Computed values

hexagonal ruthenium (Ru) in P6$_{3}$/mmc, Sb randomly substituted for Ru, N$_{defects}$/N$_{sites}$ = 12.0/100; PBEsol; density: 12.3 g/cm^3; ΔV/V$_{0}$ vs. the defect-free crystal with equal site count (uncertainty ≥ 0.5 percentage points): 5.9 %